| formula | symmetry | system | theory | remark | result |
|---|---|---|---|---|---|
| orthorhombic ruthenium diboride | - | B-site N, 1 of 16 replaced | PBEsol | - | electronic DOS in a window of about ±0.4 eV centered on the Fermi energy 0.266 states/eV per atom |
| ScAgSn | P31m | - | PBEsol | - | electronic DOS in a window of about ±0.4 eV centered on the Fermi energy 0.301 states/eV per atom |
| Ni₂Ga₂S₄Br₃Cl | - | atomically thin sheet | PBEsol | - | electronic DOS in a window of about ±0.4 eV centered on the Fermi energy 0.410 states/eV per atom; highest spin magnetic moment among all atomic sites 0.056 μ_B; enthalpy of mixing from the two-dimensional end members NiGaS₂Br₂ and NiGaS₂Cl₂ of the same structure type 5.071 meV per atom |
| WTaSe₃Te | P3m1 | - | PBE+D3(BJ) | doubtful | electronic DOS in a window of about ±0.4 eV centered on the Fermi energy 0.462 states/eV per atom |
| Al₄Zr₃C₆ | R3̄m | C-site P (next to 6 Zr), x_P = 16.7% | PBEsol | - | electronic DOS in a window of about ±0.4 eV centered on the Fermi energy 0.213 states/eV per atom |
| palladium silicide | P31m | neutral Pd-site vacancy (4-fold site), 27-atom simulation cell | r²SCAN+rVV10 | - | electronic DOS in a window of about ±0.4 eV centered on the Fermi energy 0.209 states/eV per atom |
| MgMnMo₂N₄ | P3̄m1 | Mg-site Cd, 1 of 4 replaced | AM05 | - | electronic DOS in a window of about ±0.4 eV centered on the Fermi energy 0.303 states/eV per atom; near-EF spin polarization 1.70 %; total magnetization of the cell 7.629 μ_B; highest spin magnetic moment among all atomic sites 1.875 μ_B |
| silicon-II | - | neutral interstitial N, 32-atom simulation cell | PBEsol | - | electronic DOS in a window of about ±0.4 eV centered on the Fermi energy 0.371 states/eV per atom |
| CuAl7 | P2/m | - | PBE | - | electronic DOS in a window of about ±0.4 eV centered on the Fermi energy 0.388 states/eV per atom |
| ordered Ta₀.₇₅Nb₀.₂₅S₂ | - | S-site As (next to 1 Nb and 2 Ta) in a sheet, 1 of 24 replaced | r²SCAN | - | electronic DOS in a window of about ±0.4 eV centered on the Fermi energy 0.548 states/eV per atom |
| Sr2Sc2CAs2 | P-6m2 | Ba substituting for Sr, 1 in 8 | LDA | - | electronic DOS in a window of about ±0.4 eV centered on the Fermi energy 0.424 states/eV per atom |
| Co3Ni2Si10 | C2/m | Al substituting for Si (next to 2 Co and 2 Ni), 10% Al | r²SCAN+rVV10 | - | electronic DOS in a window of about ±0.4 eV centered on the Fermi energy 0.271 states/eV per atom |
| TaTi₃Si₄ | Pmmm | neutral Si-site vacancy (site 1 of 2), 32-atom simulation cell | PBEsol | - | electronic DOS in a window of about ±0.4 eV centered on the Fermi energy 0.679 states/eV per atom |
| ordered NbAs₀.₂₅P₀.₇₅ | C2 | - | rev-vdW-DF2 | - | electronic DOS in a window of about ±0.4 eV centered on the Fermi energy 0.289 states/eV per atom |
| Nb₂Si₃C₅ | R3m | - | r²SCAN | - | electronic DOS in a window of about ±0.4 eV centered on the Fermi energy 0.339 states/eV per atom |
| LaPt₄In | I4̄m2 | neutral In-site vacancy, biaxial ε∥ = +1% on (001), 24 atoms/cell | PBE | - | electronic DOS in a window of about ±0.4 eV centered on the Fermi energy 0.429 states/eV per atom |
| SrFeO2 | P4/mmm | Ga substituting for Fe, 1 in 8 | PBEsol | - | electronic DOS in a window of about ±0.4 eV centered on the Fermi energy 0.399 states/eV per atom; near-EF spin polarization -66.87 %; total magnetization of the cell 21.38 μ_B; highest spin magnetic moment among all atomic sites 3.043 μ_B |
| ordered Sn₀.₂₅Si₀.₇₅ | Pmma | - | LDA | - | electronic DOS in a window of about ±0.4 eV centered on the Fermi energy 0.132 states/eV per atom |
| rock-salt HfC | Fm-3m | P substituting for C, 1 in 16 | PBEsol | - | electronic DOS in a window of about ±0.4 eV centered on the Fermi energy 0.156 states/eV per atom |
| Zr3TiC4 | Pm-3m | - | r²SCAN | - | electronic DOS in a window of about ±0.4 eV centered on the Fermi energy 0.140 states/eV per atom |
| ordered InP₀.₅Sb₀.₅ | P3m1 | - | LDA | - | electronic DOS in a window of about ±0.4 eV centered on the Fermi energy 0.068 states/eV per atom |
| Hf₂SSe₂Te | Pm | neutral Se-site vacancy (site 1 of 2), 24-atom simulation cell | rev-vdW-DF2 | - | electronic DOS in a window of about ±0.4 eV centered on the Fermi energy 0.323 states/eV per atom |
| Pt₂ZnAg | P4/mmm | neutral Zn-on-Pt antisite defect, 32-atom simulation cell | LDA | - | electronic DOS in a window of about ±0.4 eV centered on the Fermi energy 0.399 states/eV per atom |
| La3Pt3Bi4 | I-43d | neutral Pt-on-Bi antisite, 40-atom cell | PBEsol | - | electronic DOS in a window of about ±0.4 eV centered on the Fermi energy 0.746 states/eV per atom |